Computed values

GaSrB₂O₆ (R3̄, No. 148) ((0001)-plane biaxial strain: -1%) was studied in DFT (PBEsol), where its density of states within about 0.2 eV of the Fermi energy equals 0.673 states/eV per atom, its energy relative to the unstrained structure equals 1.245 meV/atom and its average in-plane stress (σ_xx + σ_yy)/2 (tensile > 0) equals -1.948 GPa. ordered Sn₀.₅Ge₃.₅C (I4̄m2, No. 119) ((100)-plane biaxial strain: +2%) was studied in DFT (r2SCAN), where its lattice parameter c equals 28.12 Å, its ρ_calc equals 5.503 g/cm^3, its mean nearest-neighbor separation equals 2.271 Å, its shortest Sn–neighbor distance in the first coordination shell equals 2.622 Å, its first-shell Sn bond distance (max.) equals 2.626 Å and its lattice strain Δd/d_0 of the (100) planes equals -1.283 %. Within HISS, Ga₂Se₂Te (Immm, No. 71) (using the Sc₂Se₂Te cell parameters) is found to have a calculated energy band gap of 0.00 eV. Within r2SCAN+SOC, Ag₂LaCaAs₂ (P3̄m1, No. 164) is found to have a density of states within about 0.2 eV of the Fermi energy of 0.347 states/eV per atom.